DFT results

Q: What does HSE06 give for Cu$_3$AlGa$_2$Te$_6$ (Cm) (Cm order with 33% unlike pairs) (remark: doubtful: it includes the strain energy of another functional's geometry)?
A: The enthalpy of formation is -0.4 eV/atom.

Task: estimate the RPA@PBEsol result for MnFeGe$_2$ (P4/mmm) (remark: doubtful: it includes the strain energy of another functional's geometry).
Answer: enthalpy of formation 0.1 eV/atom

Q: What does r²SCAN give for AuSnSb (P2$_1$3)?
A: The enthalpy of formation is -0.1 eV/atom.

Q: What does MS1 give for Hf$_4$Si$_2$CN (P$\bar{3}$m1)?
A: The enthalpy of formation is -0.9 eV/atom.

Q: What does SevenNet-l3i5 (machine-learned potential) give for Cs$_2$Li$_2$RhO$_4$ (Immm)?
A: The enthalpy of formation is -1.3 eV/atom.

Q: What does HSE06 give for tetragonal CsZn4P2As (No. 123) (remark: doubtful: it includes the strain energy of another functional's geometry)?
A: The enthalpy of formation is -0.4 eV/atom.

Task: estimate the PET-OMat-S (machine-learned potential) result for TiWAlC (P-3m1).
Answer: enthalpy of formation -0.4 eV/atom

Q: What does r2SCAN+SOC give for C$_{12}$H$_4$I$_4$Se$_2$S$_4$ (P$\bar{1}$) (remark: doubtful: it includes the strain energy of another functional's geometry)?
A: The enthalpy of formation is 0.2 eV/atom.

Q: What does HSE06 give for Sr2Si3O8 (C2/m)?
A: The enthalpy of formation is -2.9 eV/atom.

Q: What does GGA-PBEsol give for SrCoNi4 (P-6m2)?
A: The enthalpy of formation is 0.1 eV/atom.

Task: estimate the HSE06 result for SnS (Pmn2$_1$) (remark: doubtful: it includes the strain energy of another functional's geometry).
Answer: enthalpy of formation -0.3 eV/atom
Experiment gives SnS (Pnma) a formation enthalpy of -100 kJ/mol (298 K).

Q: What does TM give for Cd$_2$InVAs$_4$ (I$\bar{4}$) (remark: doubtful: it includes the strain energy of another functional's geometry)?
A: The enthalpy of formation is 0.1 eV/atom.

Task: estimate the LDA result for WSTe (P2/m).
Answer: enthalpy of formation -0.3 eV/atom

Task: estimate the HSE06 result for C$_{10}$H$_{10}$I$_2$N$_2$Pd (C2/m) (remark: doubtful: it includes the strain energy of another functional's geometry).
Answer: enthalpy of formation -0.1 eV/atom

Task: estimate the rev-vdW-DF2 result for CrP$_2$Se$_6$ (R3).
Answer: enthalpy of formation -0.2 eV/atom

Q: What does HSE06 give for Zr$_3$TaSi$_2$ (P$\bar{3}$m1) (remark: doubtful: it includes the strain energy of another functional's geometry)?
A: The enthalpy of formation is -0.6 eV/atom.

Task: estimate the MACE-MPA-0 (machine-learned potential) result for Ba2TlNbO6 (Fm-3m).
Answer: enthalpy of formation -2.4 eV/atom

Task: estimate the GGA-PBEsol result for CoNi2Hg (P4/mmm).
Answer: enthalpy of formation 0.2 eV/atom

Task: estimate the OFR2 result for CoNi$_3$ (Pmmn) (remark: doubtful: it includes the strain energy of another functional's geometry).
Answer: enthalpy of formation 0.0 eV/atom

Task: estimate the r2SCAN+rVV10 result for CaSc2In4 (I4/mmm).
Answer: enthalpy of formation -0.5 eV/atom

Task: estimate the HSE06 result for ScCu$_2$Al$_3$ (P6/mmm) (remark: doubtful: it includes the strain energy of another functional's geometry).
Answer: enthalpy of formation -0.4 eV/atom

Task: estimate the N12 result for Cd$_3$HgS$_2$Se$_2$ (R$\bar{3}$m) (remark: doubtful: it includes the strain energy of another functional's geometry).
Answer: enthalpy of formation -0.3 eV/atom

Task: estimate the r²SCAN result for Cd$_2$Zn$_6$S$_5$Te$_3$ (P3m1).
Answer: enthalpy of formation -0.7 eV/atom

Q: What does BEEF-vdW give for NaPb3Ta2O9 (P-3m1) (remark: doubtful: it includes the strain energy of another functional's geometry)?
A: The enthalpy of formation is -1.9 eV/atom.

Q: What does MACE-MPA-0 (machine-learned potential) give for NdPt$_2$Si$_2$ (I4/mmm)?
A: The enthalpy of formation is -1.0 eV/atom.

Task: estimate the BLYP result for LaZnIn (P6$_3$mc) (remark: doubtful: it includes the strain energy of another functional's geometry).
Answer: enthalpy of formation -0.5 eV/atom

Q: What does mBEEF give for V$_2$Ni (I4/mcm) (remark: doubtful: it includes the strain energy of another functional's geometry)?
A: The enthalpy of formation is -0.1 eV/atom.

Task: estimate the AM05 result for Pd5ZnAl2 (Cmmm) (remark: doubtful: it includes the strain energy of another functional's geometry).
Answer: enthalpy of formation -0.7 eV/atom

Task: estimate the GGA-PBEsol result for TaNbAu$_8$Ag$_2$ (P4/mmm).
Answer: enthalpy of formation -0.1 eV/atom

Q: What does r²SCAN give for NdSiO (C2/m) (remark: not the ground state)?
A: The enthalpy of formation is -2.3 eV/atom.

Task: estimate the MACE-MPA-0 (machine-learned potential) result for FeRhNi$_6$ (Fmmm).
Answer: enthalpy of formation 0.0 eV/atom

Q: What does RPA@r2SCAN give for Pb2CaNSb (P4/mmm)?
A: The enthalpy of formation is -0.1 eV/atom.